DFT results

L21 SnFeCo2(311) | r²SCAN | E_surf 1.9 J/m^2
Sc4SbS3(10-11) in P63/mmc | r2SCAN+rVV10 | E_surf 1.1 J/m^2
TaCs10AsS8Cl4(101) in Imm2 | r²SCAN | E_surf 0.1 J/m^2
Pd4B(110) in C2/c | r²SCAN | E_surf 1.6 J/m^2
PbZnCa(11-20) in P63mc | r²SCAN | E_surf 0.8 J/m^2
Nb14Ba13O42(011) in P-1 | r²SCAN | E_surf 1.4 J/m^2
roquesite (copper indium sulfide), (111) slab | r2SCAN+rVV10 (remark: may be polar) | E_surf 0.8 J/m^2
Zr6GaN3(100) in P21/m | r²SCAN | E_surf 1.8 J/m^2
PdMgLiSb(111) in F-43m | PBEsol | E_surf 0.7 J/m^2
ordered Hf0.25Ti0.75(10-11) in P6/mmm | r2SCAN+rVV10 | E_surf 2.3 J/m^2
Mg (magnesium) in P4132, (111) slab | r2SCAN+rVV10 | E_surf 0.8 J/m^2 [experiment: Mg (P63/mmc): mean surface energy 0.79 J/m²]
AlTi3C4(100) in Pm-3m | r²SCAN | E_surf 1.6 J/m^2
BaCaTe4 in P4/nbm, (212) surface | r2SCAN+rVV10 | E_surf 0.5 J/m^2
Ni4Hf3As4(011) in Immm, no spin | r²SCAN | E_surf 1.1 J/m^2
Fe6SiB2(111) in Immm | r²SCAN | E_surf 2.1 J/m^2
ordered Cd0.2Zn0.8Te(130) in I-4 | r²SCAN | E_surf 0.4 J/m^2
AlGa2AsSe3(1-10) in P1 | r²SCAN (remark: may be polar) | E_surf 0.6 J/m^2
BiSc2Te(211) in Pbcm | r2SCAN+rVV10 | E_surf 1.0 J/m^2
GaIrFe2(331) in F-43m | r²SCAN | E_surf 2.0 J/m^2
CuLaSi(10-12) in P63/mmc | PBEsol | E_surf 1.1 J/m^2
(NO2)2(S3O10) in Cc, (010) surface | r2SCAN+rVV10 | E_surf 0.2 J/m^2
TiZrTe3(10-1) in P21/m | r2SCAN+rVV10 | E_surf 0.3 J/m^2
ZnNa6O4(10-10) in P63mc | r2SCAN+rVV10 | E_surf 0.6 J/m^2
FeVZr(100) in Amm2 | r²SCAN | E_surf 2.5 J/m^2